Computed values

Crystal, Symmetry, Case, Method, Vacuum work function [eV]
tetragonal TiAu3(100) surface, #139, t_film = 6.4 Å, PBE, 4.76
Li2AgCd, -, "film with its surfaces parallel to the (110) planes, roughly 9 Å in thickness, outermost Ag sites occupied by Cu", vdW-DF-C09, 3.28